First-principles data

[r²SCAN] Rb2TlAlO4 (I-4): r²SCAN energy gap without spin-orbit interaction = 2.32 eV
[r²SCAN] YCoAl5 (P4/mmm): bulk modulus = 100 GPa